Simulation summary

NaAgMnI4 (I-4); HSE06; calculated minimum vertical gap between the valence and conduction bands 3.71 eV; calculated band gap with SOC 3.48 eV